First-principles data

trigonal NaSrInF6 (P312), external pressure of 7.5 GPa | rMS-RPBEl | calculated direct gap E_g,dir: 6.366 eV
hexagonal Zr2S (P6_3/mmc), -1.5% [0001] uniaxial strain | LDA | mean atomic volume: 19.2 Å³ per atom
KIrS2 (P63/mmc) | TPSS | hole conductivity effective mass (directional harmonic mean): 0.979 mₑ
monoclinic Li2YInSeS3 (Pm) | r2SCAN | hole conductivity effective mass (directional harmonic mean): 0.516 mₑ
monoclinic K2HOCl (P2_1/m), +2% [001] uniaxial strain | PBEsol (remark: without LO-TO splitting) | top zone-centre optical mode: 3644 cm^-1
trigonal Al3NPAs (P3m1), +1% [1-100] uniaxial strain | r2SCAN | lowest q = 0 optical phonon frequency ν_opt (minus sign if imaginary): 53.93 cm^-1
trigonal Zn2ZrN2 (P-3m1) | PBEsol | mean atomic volume: 12.3 Å³ per atom
orthorhombic Cd5S2Se2Te (Imm2) | PBEsol | G_VRH: 15.62 GPa | E_Hill: 42.66 GPa | Poisson's ratio ν_H in the Hill approximation: 0.365 | longitudinal acoustic velocity (polycrystalline average): 3.678 km/s | transverse sound velocity v_t of the polycrystalline aggregate: 1.694 km/s
monoclinic YBS3 (C2/m), (001) in-plane biaxial strain of +0.75% | HSE06 | calculated direct gap E_g,dir: 2.614 eV | E_strain: 0.892 meV/atom | average in-plane stress (tensile positive): 1.050 GPa
Co6ZnGaSi4 (P6/mmm) | PET-OMat-S (machine-learned potential) | elastic stiffness constant C44: 105.5 GPa | Poisson's ratio ν_H in the Hill approximation: 0.240 | longitudinal acoustic velocity (polycrystalline average): 6.869 km/s | transverse sound velocity v_t of the polycrystalline aggregate: 4.015 km/s | Debye temperature Θ_D from the average sound velocity: 563.9 K
orthorhombic BaSnSSe (Pmm2) | PBEsol | mean atomic volume: 30.7 Å³ per atom
trigonal WMoS3Se (P3m1) | DD-r²SCANH | calculated band gap: 1.09 eV
Ga8P4As3Sb (P3m1) | PET-MAD-S 1.6+D3(BJ) (machine-learned potential) | lowest q = 0 optical phonon frequency ν_opt (minus sign if imaginary): 31.00 cm^-1
monoclinic RbNaZnO2 (C2/c) | SevenNet-0 (machine-learned potential) (remark: without LO-TO splitting) | top zone-centre optical mode: 493 cm^-1
RbKMg2As2 (P4mm) | PET-OMat-S (machine-learned potential) | incompressibility: 23 GPa
MgLu2Zn (P4/mmm) | PBEsol | lowest q = 0 optical phonon frequency ν_opt (minus sign if imaginary): 79.38 cm^-1 | ab-plane electron-phonon resistivity at 300 K: 54.44 micro-ohm cm | phonon-limited resistivity along the c axis at 300 K: 35.41 micro-ohm cm | λ_e-ph: 0.444 | electronic mean free path at T = 300 K: 3.665 nm